Simulation summary

tetragonal GaCoNb4 in No. 124 by revTPSS -> formation energy -0.2 eV per atom
tetragonal AlLaN2 in No. 122 by HSE -> magnetic moment 0.0 μB per atom
cubic Ti8Ra7O24(100) surface in No. 221 by r2SCAN+rVV10 -> surface energy 0.9 J/m²
trigonal Ca4Li4Si2S5 in No. 164 by r²SCAN -> shear modulus 42 GPa, Young's modulus 100 GPa
monoclinic ordered W0.5Mo0.5S2(100) surface in No. 7 by r2SCAN+rVV10 -> semilocal electron affinity 4.32 eV, semilocal ionisation energy 5.35 eV
monoclinic InAuO2F2 in No. 10 by optB86b-vdW -> theoretical band gap 1.1 eV
cubic Mo2TaTi in No. 225 by r²SCAN -> formation energy -0.1 eV per atom
Lu2PtGe6 in C2/m, (111) surface by r²SCAN -> surface energy 1.1 J/m²
orthorhombic CuSi2P3 in No. 44 by r²SCAN -> bulk modulus 106 GPa
trigonal Tl4P2O7 in No. 164 by r²SCAN -> density 7.56 g/cm³, energy above competing phases 11 meV/atom, cohesive energy 4.48 eV/atom; vs lab value: Tl4P2O7 (monoclinic): density = 6.786 g/cm³ (293 K)
tetragonal BiNi2Th2(110) surface in No. 127, spin-unpolarized by r²SCAN -> work function 3.8 eV
Ta4Ru5 in I4/mmm, (001) surface, slab: large by learned potential, on a structure that it relaxed and DFT didn't -> adsorption energy of H by a learned potential, on a structure that it relaxed and DFT didn't -0.41 eV